Computed values

ZrHf3O8 (space group P-4m2, tetragonal), ε_biax = -3% in the (001) plane, all other strains zero / PBEsol / harmonic average of the effective mass of holes over crystal directions 1.033 m₀ / energy relative to the unstrained structure 42.71 meV atom⁻¹ / average in-plane stress (tensile positive) -21.80 GPa
silicon pyrophosphate (space group P63/m, hexagonal), ε_biax = +2% in the (0001) plane, all other strains zero / revTPSS (remark: doubtful) / harmonic average of the effective mass of holes over crystal directions 1.826 m₀
Cd5Zn2S6Se (space group R3m) / r2SCAN / harmonic average of the effective mass of holes over crystal directions 0.384 m₀
TlGeSbBr6 (space group P312, trigonal) / r2SCAN / harmonic average of the effective mass of holes over crystal directions 0.556 m₀